First-principles data

clean rutile TiO2(110) surface, etch step CF3I(g) → CF3 (on 1 O and 1 Ti) + I (on 1 Ti) (CF3I breaking its C-I bond), in-plane supercell area: 1.15 nm2 / r2SCAN+rVV10 (remark: sensitive to the slab's thickness) / Bader charge of the reacting Ti atom at the transition state 2.31 e / Bader charge of the reacting O atom at the transition state -1.06 e / Bader charge of the reacting C atom at the transition state 2.31 e / Bader charge of the reacting I atom at the transition state -0.33 e
bare TiN(100), reaction MoO2Cl2 → MoO2Cl* + Cl* at a full inhibitor layer of 3-hexyne (bound by hexyne → C6H9* + ½ H2; 2.8 per nm²), less one molecule per cell,, 1.78 nm² cell / r2SCAN+rVV10 / Bader charge of the reacting Ti atom at the transition state 1.89 e / Bader charge of the reacting Mo atom at the transition state 1.59 e / Bader charge of the reacting Cl atom at the transition state -0.70 e
bare C54-TiSi2(001), reaction Ru(tmm)(CO)3 → Ru(tmm)(CO)2* + CO* (with further changes of bonds; Ru(tmm)(CO)3 = tricarbonyl(trimethylenemethane)ruthenium), 1.57 nm² cell / r2SCAN+rVV10 (remark: other bonds change too; the slab has a lower form) / Bader charge of the reacting Ti atom at the transition state 1.30 e / Bader charge of the reacting Si atom at the transition state 0.29 e / Bader charge of the reacting Ru atom at the transition state 0.33 e / Bader charge of the reacting C atom at the transition state -0.05 e
Ru(0001) with O adatoms occupying one in four hcp hollows in a (2×2) array, reaction TiCl4 → TiCl3* + Cl* (dissociative adsorption), 1.01 nm² simulation cell / r2SCAN+rVV10 (remark: the saddle may be that of another motion) / Bader charge of the reacting Ti atom at the transition state 1.90 e / Bader charge of the reacting Cl atom at the transition state -0.48 e